Computed values

r2SCAN disordered spins, mean field predicts that Co$_{2}$Mn$_{2}$OS$_{3}$ in C2 (transition: Curie) has a MFA Curie temperature from disordered spin configurations of 659 K.